Computed values

r²SCAN predicts that polar Pca2₁ ZrO$_2$ containing Sr on 3.12% of cation sites together with compensating O-site vacancies on 1.56% of O sites (biaxially strained (-2%) (111) film, one Zr$_{31}$SrO$_{63}$ special quasi-random supercell, monodomain state, direction 1 the long axis and direction 3 the polar axis, with P measured from fluorite) (remark: not checked against measurements) has a stiffness coefficient C44 of 85 GPa, a stiffness coefficient C55 of 84 GPa and a stiffness coefficient C66 of 117 GPa.
r²SCAN predicts that polar orthorhombic (Pca21) Hf$_{0.5}$Zr$_{0.5}$O$_2$ with Ce on 6.25% of the cation sites (biaxially strained (+2%) (111) film, one Hf$_{15}$Zr$_{15}$Ce$_2$O$_{64}$ special quasi-random supercell, monodomain state, direction 1 the long axis and direction 3 the polar axis, with P measured from fluorite) (remark: not checked against measurements) has a stiffness coefficient C44 of 80 GPa, a stiffness coefficient C55 of 59 GPa and a stiffness coefficient C66 of 101 GPa.
r²SCAN predicts that polar Pca2₁ ZrO$_2$ containing Ba on 6.25% of cation sites together with compensating O-site vacancies on 3.12% of O sites (biaxially strained (+2%) (111) film, one Zr$_{30}$Ba$_2$O$_{62}$ special quasi-random supercell, monodomain state, direction 1 the long axis and direction 3 the polar axis, with P measured from fluorite) (remark: not checked against measurements; the polar phase is strongly distorted) has a stiffness coefficient C44 of 66 GPa, a stiffness coefficient C55 of 35 GPa and a stiffness coefficient C66 of 36 GPa.
LDA gives La,Al-codoped polar orthorhombic (Pca2_1) Hf$_{0.5}$Zr$_{0.5}$O$_2$ with La on 6.25% and Al on 6.25% of the cation sites and compensating vacancies on 3.12% of the O sites (fully relaxed, one Hf$_{14}$Zr$_{14}$La$_2$Al$_2$O$_{62}$ special quasirandom structure (SQS), single-domain, x_1 along the long axis and x_3 along P, with P referenced to fluorite) (remark: not checked against measurements; the polar phase is strongly distorted) a stiffness coefficient C44 of 54 GPa, a stiffness coefficient C55 of 49 GPa and a stiffness coefficient C66 of 63 GPa.
r²SCAN predicts that Y,Ta-codoped polar orthorhombic Hf$_{0.5}$Zr$_{0.5}$O$_2$ (Pca2₁) with 6.25% Y and 6.25% Ta on the cation sites (fully relaxed, one Hf$_{14}$Zr$_{14}$Y$_2$Ta$_2$O$_{64}$ special quasirandom structure (SQS), single-domain, x_1 along the long axis and x_3 along P, with P referenced to fluorite) (remark: not checked against measurements) has a stiffness coefficient C44 of 89 GPa, a stiffness coefficient C55 of 85 GPa and a stiffness coefficient C66 of 124 GPa.
LDA gives polar o-phase (Pca21) Hf$_{0.5}$Zr$_{0.5}$O$_2$ containing uncompensated O vacancies at a site concentration of 1.56% (biaxially strained (0%) (001) film, one Hf$_{16}$Zr$_{16}$O$_{63}$ special quasi-random supercell, monodomain state, direction 1 the long axis and direction 3 the polar axis, with P measured from fluorite) (remark: not checked against measurements) a stiffness coefficient C44 of 91 GPa, a stiffness coefficient C55 of 98 GPa and a stiffness coefficient C66 of 138 GPa.
GGA-PBEsol predicts that polar Pca2₁ HfO$_2$ containing Sr on 6.25% of cation sites together with compensating O-site vacancies on 3.12% of O sites (biaxially strained (-2%) (111) film, one Hf$_{30}$Sr$_2$O$_{62}$ special quasi-random supercell, monodomain state, direction 1 the long axis and direction 3 the polar axis, with P measured from fluorite) (remark: not checked against measurements) has a stiffness coefficient C44 of 82 GPa, a stiffness coefficient C55 of 76 GPa and a stiffness coefficient C66 of 101 GPa.
r2SCAN+rVV10 predicts that polar orthorhombic (Pca21) HfO2 with Er on 6.25% of the cation sites and compensating vacancies on 1.56% of the O sites ((001) film at +2% biaxial strain, one quasi-random Hf30Er2O63 cell, single domain, axis 1 the long one and 3 along the polarization as counted from fluorite) (remark: not checked against measurements) has a stiffness coefficient C44 of 86 GPa, a stiffness coefficient C55 of 68 GPa and a stiffness coefficient C66 of 104 GPa.
r²SCAN predicts that Ba,Nb-codoped polar orthorhombic HfO$_2$ (Pca2₁) with 3.12% Ba and 6.25% Nb on the cation sites (fully relaxed, one Hf$_{29}$Nb$_2$BaO$_{64}$ special quasirandom structure (SQS), single-domain, x_1 along the long axis and x_3 along P, with P referenced to fluorite) (remark: not checked against measurements) has a stiffness coefficient C44 of 89 GPa, a stiffness coefficient C55 of 84 GPa and a stiffness coefficient C66 of 125 GPa.
r²SCAN predicts that polar Pca2₁ HfO$_2$ containing La on 6.25% of cation sites together with compensating O-site vacancies on 1.56% of O sites (biaxially strained (+2%) (111) film, one Hf$_{30}$La$_2$O$_{63}$ special quasi-random supercell, monodomain state, direction 1 the long axis and direction 3 the polar axis, with P measured from fluorite) (remark: not checked against measurements) has a stiffness coefficient C44 of 80 GPa, a stiffness coefficient C55 of 47 GPa and a stiffness coefficient C66 of 94 GPa.
HSE predicts that polar orthorhombic (Pca21) Hf0.5Zr0.5O2 with Sc on 3.12% of the cation sites and P on 3.12% of the cation sites (stress-free, one quasi-random Hf15Zr15ScPO64 cell, single domain, axis 1 the long one and 3 along the polarization as counted from fluorite) (remark: not checked against measurements) has a stiffness coefficient C44 of 87 GPa, a stiffness coefficient C55 of 71 GPa and a stiffness coefficient C66 of 111 GPa.
r²SCAN predicts that polar o-phase HfO$_2$ (Pca2_1) doped with La on 6.25% of cation sites, with 1.56% of the O sites vacant for charge compensation and a further 1.56% vacant uncompensated (fully relaxed, one Hf$_{30}$La$_2$O$_{62}$ special quasirandom structure (SQS), single-domain, x_1 along the long axis and x_3 along P, with P referenced to fluorite) (remark: not checked against measurements) has a stiffness coefficient C44 of 91 GPa, a stiffness coefficient C55 of 79 GPa and a stiffness coefficient C66 of 115 GPa.